Calculated properties

DFT (r2SCAN) gives AcThPt2 [R-3m, No. 166] a states at Fermi level with spin-orbit coupling of 0.40 per eV per atom. DFT (r2SCAN) predicts that Y2GeO5 (yttrium oxyorthogermanate) [Pnma, No. 62] has a mean Bader charge (Y) of 2.27 e, a mean Bader charge (Ge) of 2.49 e and a mean Bader charge (O) of -1.40 e. DFT (r2SCAN) predicts that La2YC6 [C2/m, No. 12] has a bulk modulus of 103 GPa. r2SCAN+rVV10 shifted to the HSE06 gap predicts that SrNdCuSe3 [Cmcm, No. 63] has a refractive index at 589 nm (along a) of 2.89, a refractive index at 589 nm (along b) of 2.80 and a refractive index at 589 nm (along c) of 2.87. hybrid DFT (HSE06) predicts that Cs2BeBr4 [P2_1/m, No. 11] has a calculated least direct gap of 5.75 eV and a calculated band gap with spin-orbit coupling of 5.66 eV. r2SCAN+U predicts that SrMoF6 [P-1] has a mean electron effective mass of 40.00 m_e. DFT (r2SCAN) predicts that Mg3Cu4Al2 [C2/m, No. 12] has a permittivity at 633 nm (ε1) of -17 and a permittivity at 633 nm (ε2) of 11. r2SCAN+U+rVV10 gives Tl2VBr4Cl2 [C2/m, No. 12] a hole mass (at 4° from the normal to the bc plane) of 1.4 m_e, a hole mass (along b) of 3.6 m_e and a hole mass (at 4° from c) of 4.1 m_e. DFT (r2SCAN) predicts that SrBiO2(NO3) [Cm, No. 8] has a quadrupole coupling size (Bi) of 417 MHz and a highest NQR line (Bi) of 68.8 MHz. r2SCAN+rVV10 predicts that Y2PCl2 [P-3m1] has a permittivity at 633 nm (ε1) of 5.0 and a permittivity at 633 nm (ε2) of 0.29. r2SCAN+rVV10 gives La3SeS2 [Immm, No. 71] (remark: metallic, and in good metals electrons carry most of the heat) a bulk over shear modulus of 2.11, a longitudinal sound speed of 4.79 km/s, a transverse sound speed of 2.58 km/s, a mean sound speed of 2.88 km/s, a Debye temperature of 289 K and a minimum lattice thermal conductivity of 0.63 W/(m K). DFT (r2SCAN) predicts that Pd6PtZn2 [P4_2/mnm, No. 136] has an electrons per atom (filled shells, Pd 4d) of 9.4, a band centre from the Fermi level (filled shells, Pd 4d) of -2.61 eV, an electrons per atom (filled shells, Pt 5d) of 9.2, a band centre from the Fermi level (filled shells, Pt 5d) of -2.88 eV, an electrons per atom (filled shells, Zn 3d) of 10 and a band centre from the Fermi level (filled shells, Zn 3d) of -6.96 eV.